Simulation summary

We ran r²SCAN+rVV10 on CuNiS6 [No. 10] (remark: the magnetic order is undecided) and found that its net magnetization is 0.00 μB per atom.